Computed values

GGA-PBEsol gives Ge solute at the Σ9(114)[1-10] STGB in fcc Rh (one solute atom per 1.23 nm²) (remark: the same calculation in r2SCAN missed its lab check) a segregation energy from a substitutional site in bulk Rh (negative if bound) (most stable site) of -0.37 eV.
HSE06 on r2SCAN geometries gives an In atom (bonded to 5 O at 2.04 to 2.21 Å) in amorphous In-Ga-Zn oxide (In:Ga:Zn = 3:1:1) (defect-free, quenched sample 8) (remark: such values missed their lab check, which had only other elements; a learned potential made the glass) a quadrupole coupling C_Q of ¹¹⁵In of 93 MHz.
r2SCAN+rVV10 gives the band of the bend of OH bonded to Hf and Si (2 modes per cell) at the reacting site after the step O-H* + HfCl4 → O-HfCl3* + HCl on (111) face of silicon with one OH grafted onto each outermost silicon atom (1.2 nm² cell) (remark: not checked against measurements; an idealized termination; the product may have lower forms) an infrared intensity (per cell, field normal to the surface) of 150 km/mol.
HSE gives Ge incorporated on the Al sublattice paired with H at an interstitial site in AlN (charge +1, spin 1/2, about Cs symmetry, nucleus: Al with 4 N at 1.87 to 1.92 Å, 4.04 Å from the atom with the most spin, mean of 2 alike) (remark: this charge is never the stable one) a quadrupole coupling eQVzz/h of ²⁷Al of 3.89 MHz, a field-gradient asymmetry η of 0.65, a net spin on the atom (in its Voronoi cell) of 0.008 electrons, a net s spin on the atom (in its PAW sphere) of 0.002 electrons, a net p spin on the atom (in its PAW sphere) of 0.004 electrons and a net d spin on the atom (in its PAW sphere) of 0.001 electrons.